Simulation summary

| crystal | case | theory | remark | result |
|---|---|---|---|---|
| AlH(CH3)2I adsorbed on Al-terminated θ-CuAl2(001) | - | rev-vdW-DF2 | - | net atoms-in-molecules (AIM) charge of the adsorbate -0.84 e; adsorption-induced work function shift Δφ for a surface area of 1.46 nm² per adsorbate 0.15 eV; ω_max of the adsorbate (harmonic) 3008 cm⁻¹ |
| bare Si(100), with buckled dimers (p(2×2)) | band of the symmetric C-H stretch of CH2 bonded to C and N (the lower in wavenumber of 2 such; one mode per cell) at the reacting site after the step Hf(NEtMe)4 → Hf(NEtMe)3* + NEtMe*, 1.2 nm² cell | GGA-PBEsol | not checked against measurements; the product may have lower forms; rough, from few k-points | I_IR per cell (in-plane, x + y) 21 km/mol |
| interstitial O in a stack of amorphous Ta2O5 between TiN(001) electrodes | 2.2 Å inside the electrode from interface 1, 8.6×10¹³ per cm² | r²SCAN | one site in one model; the defect moves or rebonds away from this site; the oxide holds a little charge at the Fermi level; only its sign was checked against measurements | ΔSBH for electrons (positive = increase in effective work function) -0.03 eV |
| gas-phase silyl group transfer between In(CH3)3 and Si2H6 producing In(SiH3)(CH3)2 and SiH3CH3 | - | ωB97X-D3(BJ) | - | In-Si bond length in the first product (bond formed by the reaction) 2.55 Å; Mayer bond order between the newly bonded In and Si atoms in the first product 0.92; first product's Hirshfeld charge on indium 0.51 e; r_Si–C (new bond in product 2) 1.87 Å; Mayer bond order between the newly bonded Si and C atoms in the second product 1.10; Hirshfeld (stockholder) charge on the second product's Si atom 0.31 e |
| transition-state structure for vapor-phase formation of CH3C(O)OSiH2NHSiH2NH2 from CH3C(O)OH and cyclo-(NHSiH2NHSiH2) | singlet path; second reactant: a molecular model of a silazane ring of two Si; surface modeled: silicon nitride | ωB97X-D3(BJ) | - | breaking H–O bond length 1.20 Å; Mayer bond order for the H-O bond being cleaved 0.56; breaking Si–N bond length 1.84 Å; Mayer bond order for the Si-N bond being cleaved 0.85; incipient H–N bond distance 1.30 Å; Mayer bond order of the incipient H···N bond 0.46 |
| surface reaction RhH(PF3)* → Rh(PF3)* + H* on the Si-terminated MnP-type RhSi(011) surface (axes b < a < c) | - | rev-vdW-DF2 | - | length of the breaking Rh-H bond in the transition state 3.40 Å; imaginary frequency of the transition state (magnitude, rigid slab) 483 cm⁻¹; Q_ads^TS (Bader, net) -0.98 e; E_ZPE(TS) − E_ZPE(IS) -0.05 eV |
| L12 ZrRh3 | r2SCAN structure | PBEsol + Boltzmann transport with a constant mean free path | the same calculation in r2SCAN missed its lab check | 1/(e·abs(mean R_H)) at 295 K 4.84 ×10²² cm⁻³; Hall mobility at 295 K divided by the mean free path in nm 1.79 cm²/Vs |
| the reaction NbCp(CO)* → Nb(Cp)* + CO* on Si-terminated NbSi2(10-12) | - | r2SCAN+rVV10//rev-vdW-DF2 | the same calculation in rev-vdW-DF2 missed its lab check; the surface itself rearranges; no saddle, as the path falls straight to the products | ΔE_max of the proposed path vs. adsorbed reactant 0.31 eV |
| cleavage of one N atom from adsorbed CH3NC(CH3)N to form CH3CNCH3* and N* on the Sc/Si termination of ScSi(010) (axes chosen so that c < a < b) | - | r2SCAN+rVV10//rev-vdW-DF2 | the same calculation in rev-vdW-DF2 missed its lab check; the program warned about an electronic state | energy barrier for the surface reaction from the adsorbed initial state 1.09 eV |
| bond-breaking step CH3C(O)O* → CH2C(O)O* + H* on oxygen-precovered iridium (111), 9.7 O nm⁻² | 1.03 nm² cell | optB88-vdW//rev-vdW-DF2 | not checked against measurements; the layer rearranges into a higher form than its reference, and a lower one may exist; the search may have missed a lower arrangement of the layer | energy change of the surface reaction, each species adsorbed on its own 1.39 eV |
| gas-phase reaction MoO2I2 → MoO2I + I | - | a collision-limit estimate on ωB97M-V//PBE0-D3(BJ) | not checked against measurements | log10 of an upper bound on the high-pressure rate constant in s⁻¹ at 200 °C -10.8; log10 of an upper bound on the high-pressure rate constant in s⁻¹ at 300 °C -5.9; log10 of an upper bound on the high-pressure rate constant in s⁻¹ at 400 °C -2.5 |
| free-standing SnO2(100) thin film (rutile, P42/mnm, 6 cation layers) | bare | r2SCAN+rVV10 | this method missed its lab check | expansion (+) or contraction (−) of the 1–2 cation layer spacing relative to bulk (numbering starts at the outermost layer, both faces averaged) 1.2 %; expansion (+) or contraction (−) of the 2–3 cation layer spacing relative to bulk (numbering starts at the outermost layer, both faces averaged) 0.3 %; expansion (+) or contraction (−) of the 3–4 cation layer spacing relative to bulk (numbering starts at the outermost layer, both faces averaged) 0.3 % |
| alpha-Ta | diffusion of Ta-site Mn via Ta vacancies, path: the lowest for long-range travel | RPBE | - | migration energy barrier 1.35 eV |
| gas-phase dissociative electron attachment e⁻ + tBu → CMe2 + CH3⁻ | parent molecule: tert-butyl radical | B2GP-PLYP-D3(BJ)//ωB97X-D3(BJ) | not checked against measurements; a ground state's spin is unsure | thermodynamic threshold energy at 0 K 4.08 eV |
| amorphous Si3N4 surface with 4.3 NH2 nm⁻² and 4.3 NH nm⁻² | reaction RuO4 → RuO4* (in which the surface's Si-N bond parts) at a full inhibitor layer of butanoic acid (bound by nPrCOOH + NH2* → C4H7O2* + NH3; 4.3 per nm²), 1.16 nm² cell, gas at 10 Pa | transition-state theory on rev-vdW-DF2//r2SCAN+rVV10 | not checked against measurements; from a constrained structure, not a true saddle; its edge-sharing tetrahedra may be unusually reactive; its electronic state is in doubt; one patch of a glass that a learned potential made; the final products' energy is unknown; the slab has a lower form; with estimated vibrations | log10 of the site-normalized net reaction rate in s⁻¹ at 150 °C, with competing channels neglected -57.1; log10 of the site-normalized net reaction rate in s⁻¹ at 250 °C, with competing channels neglected -46.0; log10 of the site-normalized net reaction rate in s⁻¹ at 350 °C, with competing channels neglected -38.4 |
| an isolated pair of neutral Fe and Bi atoms | lowest electronic state found, relative to the separate atoms | scalar-relativistic LDA | not checked against measurements | interaction potential at an internuclear distance of 0.8 Å 481.8 eV; interaction potential at an internuclear distance of 0.9 Å 299.5 eV |
| low-density a-InGaZnO4 (ρ = 4.75 g/cm³) | O atom (bonded to 1 Ga and 2 Zn; 2.65 Å from the defect) at an O vacancy holding two H (charge +2; as one H on metal and a hydroxyl; the missing O was bonded to 1 In and 3 Zn; nearest metals Zn at 1.9 Å, In at 1.9 Å, Zn at 2.0 Å, Zn at 3.1 Å and Zn at 3.2 Å) | LAK on r2SCAN geometries | such values missed their lab check; a learned potential made the glass | ¹⁷O QCC (C_Q) 4.55 MHz |
| ScBr3/Al3Sc(111) with mixed Al/Sc termination | - | optB88-vdW//rev-vdW-DF2 | the same calculation in rev-vdW-DF2 missed its lab check on binding energies | harmonic Gibbs free energy of adsorption at 10 Pa and 200 °C -1.90 eV; harmonic Gibbs free energy of adsorption at 10 Pa and 300 °C -1.62 eV; harmonic Gibbs free energy of adsorption at 10 Pa and 400 °C -1.35 eV |
| Cr on W's site beside a vacancy of Se in free-standing monolayer 2H-WSe2 | - | HSE | a hybrid suits the metal reservoir poorly; a lower bound, as the guest's own compounds aren't counted; not checked against measurements | formation energy of the neutral defect under W-rich conditions, with μ_Cr referenced to bcc Cr 2.76 eV; formation energy of the neutral defect under Se-rich conditions, with μ_Cr referenced to bcc Cr 1.78 eV |
| bare W(110) | reaction [C2H3O2]* + Mo(NMe2)4 → NMe2* + [C2H3O2]Mo(NMe2)3* (Mo(NMe2)4 = tetrakis(dimethylamido)molybdenum) at a full inhibitor layer of acetic acid (bound by AcOH → C2H3O2* + ½ H2; 7.4 per nm²), less one molecule per cell,, 1.48 nm² cell, gas at 10 Pa | transition-state theory on optB88-vdW//r2SCAN+rVV10 | not checked against measurements; a structure isn't fully relaxed; from a constrained structure, not a true saddle; the final products' energy is unknown; with estimated vibrations | log10 of the site-normalized net reaction rate in s⁻¹ at 150 °C, with competing channels neglected -78.1; log10 of the site-normalized net reaction rate in s⁻¹ at 250 °C, with competing channels neglected -64.4; log10 of the site-normalized net reaction rate in s⁻¹ at 350 °C, with competing channels neglected -55.0 |
| dissociation of MoO2Cl* into MoO2* and Cl* on Si-terminated hexagonal MoSi2(10-11) | - | r2SCAN+rVV10//rev-vdW-DF2 | this method puts whole depositions too far uphill | energy change of the surface reaction, each species adsorbed on its own -0.07 eV |
| t-phase ZrO2 (space group P42/nmc) with 12.5 cation% In and 12.5 cation% Nb | stress-free, one quasi-random Zr24In4Nb4O64 cell | GGA-PBEsol | the same calculation in r2SCAN+rVV10 missed its lab check; functionals disagree widely | ε_r^S (static, mean) 70.0; smallest principal component of the clamped static dielectric tensor 19.6; intermediate principal value of the clamped static dielectric tensor 69.3; largest principal low-frequency dielectric constant, clamped (fixed strain) 121.1 |
| atomic I adsorbed on Ni/Si-terminated NiSi(010) (axes b < a < c) | - | RPBE//rev-vdW-DF2 | the same calculation in rev-vdW-DF2 missed its lab check on binding energies | harmonic Gibbs free energy of adsorption at 10 Pa and 200 °C -1.13 eV; harmonic Gibbs free energy of adsorption at 10 Pa and 300 °C -0.93 eV; harmonic Gibbs free energy of adsorption at 10 Pa and 400 °C -0.73 eV |
| polar orthorhombic (space group No. 29) ZrO2 co-substituted with Y (6.25% of cation sites) and Sc (6.25% of cation sites) plus compensating O-site vacancies (3.12% of O sites) | stress-free, one quasi-random Zr28Y2Sc2O62 cell, uniform polarization reversal with the polar and spacer layers swapping roles | GGA-PBEsol | not checked against measurements; a more distorted form of the stress-free polar phase is lower | energy barrier to polarisation reversal, ΔE_b 20.9 meV per formula unit; reaction energy of polarization switching, E_final − E_initial, without dopant rearrangement 17.9 meV per formula unit; P_s along c (ΔP/2) 42.3 μC cm⁻² |
| MnP-type PdSi | - | PBEsol + Boltzmann transport | the same calculation in r2SCAN missed its lab check | electron mean free path λ along a at 295 K, from the ρλ product and the phonon-limited resistivity 9.38 nm; b-axis electron mean free path at 295 K, ρλ/ρ_ph 9.28 nm; phonon-limited electron mean free path at 295 K along the c axis, calculated as ρλ divided by the phonon-limited resistivity 10.6 nm; current-weighted electron MFP along a at 295 K 9.82 nm; current-weighted electron MFP along b at 295 K 9.82 nm; current-weighted electron mean free path along the c axis at 295 K 10.9 nm |
| aqueous cleavage of the Si-O bond of Si(OH)2-O in the ring Si(OH)2O(SiH2O)3 (a cluster model of SiO2) by acid hydrolysis with H3O⁺ | 3 further explicit waters, etchant at 1 mol/L, associative path | LC-ωPBE-D3(BJ)/SMD//B3LYP-D4 | this method missed its lab check; in ωB97M-V/SMD it lies below a neighboring minimum, so is no barrier from that side; probably too high, as the hydronium must stay beside the bond | Gibbs free energy of the first transition state (Si-O bond formation) relative to the separated reactants at 25 °C 86.3 kJ mol⁻¹; free energy of the hydrogen-transfer transition state TS2 with respect to the isolated reactants at 25 °C 85.6 kJ mol⁻¹ |
| gas-phase reaction MgCp(OtBu) → MgCp + OtBu | - | a collision-limit estimate on ωB97M(2)//PBE0-D3(BJ) | not checked against measurements | log10 of an upper bound on the high-pressure rate constant in s⁻¹ at 200 °C -24.4; log10 of an upper bound on the high-pressure rate constant in s⁻¹ at 300 °C -16.8; log10 of an upper bound on the high-pressure rate constant in s⁻¹ at 400 °C -11.4 |
| non-crystalline In–Ga–Zn oxide with [In]:[Ga]:[Zn] = 1:3:2 | O atom (bonded to 2 Ga and 1 Zn; 3.02 Å from the defect) at an O vacancy holding two H (charge +2; as one H on metal and a hydroxyl; the missing O was bonded to 1 Ga and 3 Zn; nearest metals Ga at 1.7 Å, Zn at 2.1 Å, Zn at 2.2 Å, Zn at 2.7 Å and Ga at 3.0 Å) | HSE06 on r2SCAN geometries | such values missed their lab check; a learned potential made the glass; includes a lasting rearrangement of the glass | ¹⁷O QCC (C_Q) 5.84 MHz |
| SiO2/strained-Si0.75Ge0.25(001) (in-plane lattice constant of Si) | Si atom (bonded to 3 O at 1.61 to 1.64 Å and 1 Si at 2.41 Å; 1.2 Å from the defect's centre; 3.3 Å into the amorphous SiO2 from the interface) at an O vacancy (charge 0; 2.7 Å into the amorphous SiO2 from the interface) in a stack | r2SCAN ΔSCF on HSE06 geometries | atoms' shifts narrowly missed their lab check; one small model of the interface; the alloy is an ordered stand-in; the frozen core made Si's shifts 12% too large in test molecules; includes this model's interface dipole | Si 2p CLS vs. the mean BE in the defect-free Si0.75Ge0.25 interior 3.18 eV |
| decomposition of surface-bound RhCl(CO) to surface-bound Rh(CO) and chlorine adatom on Rh(111) | - | optB88-vdW//rev-vdW-DF2 | the same calculation in rev-vdW-DF2 missed its lab check | energy barrier for the surface reaction from the adsorbed initial state 0.45 eV |
| solid Ti(C5H4SiMe3)(C7H7) (C5H4SiMe3 has SMILES C[Si](C)(C)c1cc[cH-]c1, C7H7 has SMILES C1=CC=C[CH-]C=C1) | molecular crystal, space group P21/c, 4 formula units per primitive cell, hypothetical packing copied from the Zr analogue | rev-vdW-DF2 | - | average Ti–C bond length 2.264 Å; smallest intermolecular C–H separation 2.55 Å; minimum intermolecular H–H distance 2.13 Å; minimum intermolecular C–C distance 3.47 Å |
| the reaction Al(N(CH3)2)3* + RuCl4* → Al(N(CH3)2)3Cl* + RuCl3* on Al-terminated RuAl(100) | - | harmonic transition-state theory on rev-vdW-DF2 | this method missed its lab check on barriers; the barrier may be too low, as DFT didn't follow the whole path; a lower minimum lies just before the saddle; only an estimate, as no saddle converged | log₁₀(k_1/s⁻¹), forward step, per site with θ = 1 for each adsorbed reactant, T = 200 °C 9.7; log₁₀(k_1/s⁻¹), forward step, per site with θ = 1 for each adsorbed reactant, T = 300 °C 10.3; log₁₀(k_1/s⁻¹), forward step, per site with θ = 1 for each adsorbed reactant, T = 400 °C 10.8 |